Calculated properties

CuGaRhTa (F-43m), neutral missing Ta atom (VTa), pure-element reservoirs, 32-atom supercell | DFT-LDA (remark: doubtful: it includes the strain energy of another functional's geometry) | defect formation energy: 0.47 eV